Computed values

wurtzite Al<sub>0.67</sub>Sc<sub>0.33</sub>N(0001) film sandwiched between Ti-terminated TiN(111) electrodes under short-circuit conditions, 8 cation planes thick, ordered alloy with zigzag chains of the rarer cation, rock-salt TiN strained to fit the film, single domain, with Si in place of all the outermost cations at its top interface, polarized away from the top interface / LDA on r2SCAN+rVV10 geometries (remark: not checked against measurements; the electrode is strained by up to 5.6%; an interface reacted; carriers spilled into the film in r2SCAN+rVV10, so barriers and fields reflect a pinned band edge, not the interface) / electron barrier shift ΔΦ<sub>e</sub> at the upper interface (nonstoichiometric minus stoichiometric): -1.00 eV
a shorted capacitor of tetragonal (P4mm) BaTiO3 (001) between Pt(001) electrodes, 17 cation planes thick, ending in TiO2, fcc Pt strained to fit the film, abrupt single-domain model, with Hf in place of all the outermost cations at its top interface, polarized toward the top interface / RPBE on r2SCAN+rVV10 geometries (remark: not checked against measurements; a band edge may be pinned at the Fermi level; carriers spilled into the film in r2SCAN+rVV10, so barriers and fields reflect a pinned band edge, not the interface in the reference capacitor) / electron barrier shift ΔΦ<sub>e</sub> at the upper interface (nonstoichiometric minus stoichiometric): 0.74 eV
polar Pca2_1 Hf<sub>0.5</sub>Zr<sub>0.5</sub>O<sub>2</sub>(001) slab between the O faces of two RuO<sub>2</sub>(100) electrodes shorted together, 8 cation planes thick, ordered alloy, rutile RuO2 strained to fit the film, abrupt single-domain model, polarization counted from cubic fluorite, with 1 O added for each outermost cation at its top interface, polarized toward the top interface / PBEsol on r2SCAN+rVV10 geometries (remark: not checked against measurements; carriers spilled into the film in r2SCAN+rVV10, so barriers and fields reflect a pinned band edge, not the interface; sensitive to spin in the reference capacitor; the reference film became distorted at an interface) / electron barrier shift ΔΦ<sub>e</sub> at the upper interface (nonstoichiometric minus stoichiometric): 2.79 eV
polar o-phase (Pca21) Hf<sub>0.5</sub>Zr<sub>0.5</sub>O<sub>2</sub> (111) layer between two grounded Ir (111) contacts, 6 cation planes thick, ordered alloy, fcc Ir strained to fit the film, abrupt single-domain model, polarization counted from cubic fluorite, with 1/2 O removed for each outermost cation at its top interface, polarized toward the top interface / LDA on r2SCAN+rVV10 geometries (remark: not checked against measurements) / electron barrier shift ΔΦ<sub>e</sub> at the upper interface (nonstoichiometric minus stoichiometric): -0.28 eV
shorted FeCAP made of (001)-oriented Pca21 HfO<sub>2</sub> and Mo(110) electrodes, 8 cation planes thick, bcc Mo strained to fit the film, abrupt single-domain model, polarization counted from cubic fluorite, with 1/2 O removed and 1/2 N added for each outermost cation at its top interface, polarized away from the top interface / LDA on r2SCAN+rVV10 geometries (remark: not checked against measurements) / electron barrier shift ΔΦ<sub>e</sub> at the upper interface (nonstoichiometric minus stoichiometric): 0.15 eV
polar Pca2_1 Hf<sub>0.5</sub>Zr<sub>0.5</sub>O<sub>2</sub>(001) slab between the N faces of two TiN(111) electrodes shorted together, 8 cation monolayers, ordered alloy, rock-salt TiN coherently strained to the film, ideal abrupt single-domain model, polarization with respect to cubic fluorite (Fm-3m), O-deficient top interface with 1/2 O missing per outermost cation, P toward the top interface / LDA on r2SCAN+rVV10 geometries (remark: not checked against measurements; an electrode reconstructed; an electrode reconstructed in the reference capacitor) / electron barrier shift ΔΦ<sub>e</sub> at the upper interface (nonstoichiometric minus stoichiometric): -1.43 eV
wurtzite Al<sub>0.67</sub>Sc<sub>0.33</sub>N(0001) capacitor with short-circuited Mo(110) electrodes, 8 cation planes thick, ordered alloy with zigzag chains of the rarer cation, bcc Mo strained to fit the film, abrupt single-domain model, with 1/3 N added for each outermost cation at its top interface, polarized away from the top interface / RPBE on r2SCAN+rVV10 geometries (remark: not checked against measurements; an electrode reconstructed) / electron barrier shift ΔΦ<sub>e</sub> at the upper interface (nonstoichiometric minus stoichiometric): 0.11 eV
polar Pca2_1 Hf<sub>0.5</sub>Zr<sub>0.5</sub>O<sub>2</sub>(001) slab between the Ta faces of two TaN(111) electrodes shorted together, 8 cation planes thick, ordered alloy, rock-salt TaN strained to fit the film, abrupt single-domain model, polarization counted from cubic fluorite, with 1/2 O removed and 1/2 F added for each outermost cation at its top interface, polarized toward the top interface / PBEsol on r2SCAN+rVV10 geometries (remark: not checked against measurements; an electrode reconstructed; an electrode reconstructed in the reference capacitor) / electron barrier shift ΔΦ<sub>e</sub> at the upper interface (nonstoichiometric minus stoichiometric): -0.27 eV